DFT results

## YbNi4Zn (F-43m), on the lattice of YbNi4Au
r²SCAN results
remark: doubtful
D(E) averaged from about 0.2 eV below to about 0.2 eV above E_F: 0.873 states/eV per atom
spin polarization near E_F: -58.58 %

## CuAu2AsTe4 (I-42m)
AM05 results
D(E) averaged from about 0.2 eV below to about 0.2 eV above E_F: 0.493 states/eV per atom

## W2Ru3Pt3 (P-6m2)
DFT-LDA results
D(E) averaged from about 0.2 eV below to about 0.2 eV above E_F: 0.637 states/eV per atom

## MoCu3 (P6_3/mmc), cell parameters taken from MoIr3
GGA-PBEsol results
remark: doubtful: the average over energy may be far from the value at the Fermi level itself, and can even change the other way
D(E) averaged from about 0.2 eV below to about 0.2 eV above E_F: 0.969 states/eV per atom

## ScHfN (P-6m2)
HSE results
D(E) averaged from about 0.2 eV below to about 0.2 eV above E_F: 0.246 states/eV per atom
isotropic shear modulus μ (Hill approximation): 90.69 GPa
Young's modulus E in the Hill approximation: 223.2 GPa
single-crystal elastic constant C11: 328.8 GPa
single-crystal elastic constant C12: 83.03 GPa
single-crystal elastic constant C13: 45.66 GPa

## Sr2InSi (Amm2)
MS2 results
D(E) averaged from about 0.2 eV below to about 0.2 eV above E_F: 0.322 states/eV per atom
mean Fermi velocity ⟨v_F⟩: 4.063 10⁵ m/s

## HfNbC2 (Pmmn)
GGA-PBEsol results
D(E) averaged from about 0.2 eV below to about 0.2 eV above E_F: 0.307 states/eV per atom
isotropic shear modulus μ (Hill approximation): 205.6 GPa
Young's modulus E in the Hill approximation: 497.1 GPa
Hill-averaged Poisson ratio: 0.209
polycrystalline P-wave velocity: 7.262 km s⁻¹
transverse acoustic velocity v_T in polycrystalline form: 4.405 km s⁻¹

## Ti6PdCd (Pm-3)
HSE results
D(E) averaged from about 0.2 eV below to about 0.2 eV above E_F: 0.746 states/eV per atom

## ordered CdSe0.75Te0.25 (Pmmm)
r²SCAN results
D(E) averaged from about 0.2 eV below to about 0.2 eV above E_F: 0.175 states/eV per atom

## HfTi5C3 (P31m)
GGA-PBEsol results
D(E) averaged from about 0.2 eV below to about 0.2 eV above E_F: 0.721 states/eV per atom
isotropic shear modulus μ (Hill approximation): 60.39 GPa
Young's modulus E in the Hill approximation: 158.1 GPa
single-crystal elastic constant C11: 338.6 GPa
single-crystal elastic constant C12: 58.80 GPa
single-crystal elastic constant C13: 51.41 GPa

## trigonal barium silicide
r²SCAN results
D(E) averaged from about 0.2 eV below to about 0.2 eV above E_F: 0.279 states/eV per atom
mean Fermi velocity ⟨v_F⟩: 5.681 10⁵ m/s
direction-averaged Drude plasma frequency: 3.328 eV
free-carrier plasma energy in the ab plane: 3.554 eV
Drude plasma frequency for light polarized along c: 2.820 eV
⟨ρλ⟩ (orientational average): 29.71 10⁻¹⁶ Ω m²

## V6B3C (Amm2), cell parameters taken from Mo6B3C
MS-B86bl results
D(E) averaged from about 0.2 eV below to about 0.2 eV above E_F: 0.366 states/eV per atom

## Ti3AlC (Pm-3m), under uniaxial strain of +2.25% in the [110] direction
r2SCAN-L results
D(E) averaged from about 0.2 eV below to about 0.2 eV above E_F: 0.635 states/eV per atom
elastic strain energy: 5.046 meV/atom
axial stress under uniaxial loading (tensile positive): 5.091 GPa

## ordered TiS1.5Te0.5 (P3m1)
TPSS results
D(E) averaged from about 0.2 eV below to about 0.2 eV above E_F: 0.357 states/eV per atom

## Ti3RuAg4 (P4/mmm)
PBEsol+SOC results
D(E) averaged from about 0.2 eV below to about 0.2 eV above E_F: 0.827 states/eV per atom
maximum atom-resolved spin moment: 0.588 μ_B
max. abs. orbital moment on a single atom: 0.007 μ_B

## Nb8V (I4/mmm)
rev-vdW-DF2 results
D(E) averaged from about 0.2 eV below to about 0.2 eV above E_F: 1.534 states/eV per atom